When an unsupported 6-cation-layer HfO2 (001) slab cleaved from the monoclinic P21/c phase (2 × 1 lateral supercell, no passivation, Ta_Hf ×1 and N_O ×1 per 53 Å² cell, dopants in the second cation plane) is calculated with r2SCAN on r2SCAN+rVV10 geometries (remark: the same calculation in r2SCAN+rVV10 missed its lab check), the E_seg, energy with the dopant at the segregated site minus that with it at the film center is -0.121 eV per Ta.